First-principles data

DFT-r2SCAN predicts that ZnO in P6$_3$mc (wurtzite structure, in tension along [2-1-13], other stresses relaxed) has a [01-10] lateral strain at a longitudinal tensile strain of 15% of -3.0 %, a [01-10] lateral strain at a longitudinal tensile strain of 17.5% of -3.0 %, a [01-10] lateral strain at a longitudinal tensile strain of 19% of -2.6 %, a [01-10] lateral strain at a longitudinal tensile strain of 19.6% of -2.4 %, a [01-10] lateral strain at a longitudinal tensile strain of 20% of -2.3 % and a [01-10] lateral strain at a longitudinal tensile strain of 20.3% of -2.1 %. DFT-r2SCAN predicts that Ni$_3$Si in Pm-3m (L12 structure, in tension along [111], other stresses relaxed) has a lateral strain ε$_{lat}$ normal to the plane containing the load axis and [1-10] at 1% longitudinal tensile strain of -0.2 %, a lateral strain ε$_{lat}$ normal to the plane containing the load axis and [1-10] at 2.5% longitudinal tensile strain of -0.6 %, a lateral strain ε$_{lat}$ normal to the plane containing the load axis and [1-10] at 5% longitudinal tensile strain of -1.0 % and a lateral strain ε$_{lat}$ normal to the plane containing the load axis and [1-10] at 7.5% longitudinal tensile strain of -1.4 %. DFT-r2SCAN gives an ordered alloy formed by replacing 1 out of every 16 Cu atoms with Ni in Cu in Fm-3m (neutral Cu15Ni cell of symmetry Im-3m, in tension along [110], other stresses relaxed) a [001] lateral strain at a longitudinal tensile strain of 10% of -9.9 %. DFT-r2SCAN gives CdS in F-43m (in tension along [100], other stresses relaxed) (remark: past the first instability in r2SCAN) a lateral strain ε$_{lat}$ normal to the plane containing the load axis and [010] at 25% longitudinal tensile strain of -8.8 %, a lateral strain ε$_{lat}$ normal to the plane containing the load axis and [010] at 27.5% longitudinal tensile strain of -9.3 %, a lateral strain ε$_{lat}$ normal to the plane containing the load axis and [010] at 30% longitudinal tensile strain of -9.9 %, a lateral strain ε$_{lat}$ normal to the plane containing the load axis and [010] at 32.5% longitudinal tensile strain of -10.3 %, a lateral strain ε$_{lat}$ normal to the plane containing the load axis and [010] at 35% longitudinal tensile strain of -10.7 % and a lateral strain ε$_{lat}$ normal to the plane containing the load axis and [010] at 37.5% longitudinal tensile strain of -11.1 %.